Computed values

compound  space group  method  remark  energy relative to the composition-weighted average of V2O5 and Nb2O5 in their P21/m forms [meV atom⁻¹]
VNb3O10  Pm  DFT (LDA)  doubtful: it includes the strain energy of another functional's geometry  29.69